First-principles data

strained cells' levels (r2SCAN, without spin-orbit coupling) run on CaFe2O4-type BaLa2O4 finished: electrons' deformation potential = 2.5 eV
strained cells' levels (r2SCAN, without spin-orbit coupling) run on InAlSb2 (I-42d) finished: electrons' deformation potential = 6.1 eV
strained cells' levels (r2SCAN, without spin-orbit coupling) run on MgBeGe2As4 (I-4), temperature: 900, bands: hse06, carriers: electrons, doping: 19 finished: electrons' deformation potential = 2.3 eV
strained cells' levels (r2SCAN, without spin-orbit coupling) run on CdAlAsSe (R3m), temperature: 300, bands: hse06, carriers: electrons, doping: 19 finished: electrons' deformation potential = 5.6 eV
strained cells' levels (r2SCAN, without spin-orbit coupling) run on BiSb3Te6 (Pm) finished: electrons' deformation potential = 4.1 eV
strained cells' levels (r2SCAN, without spin-orbit coupling) run on Li2MgHfS4 (I-4m2) finished: electrons' deformation potential = 3.3 eV
strained cells' levels (r2SCAN, without spin-orbit coupling) run on Mg2ZnTe3 (Cc) finished: electrons' deformation potential = 4.7 eV
strained cells' levels (r2SCAN, without spin-orbit coupling) run on HgZn2Se3 (Imm2), temperature: 600, bands: hse06, carriers: electrons, doping: 19 finished: electrons' deformation potential = 5.5 eV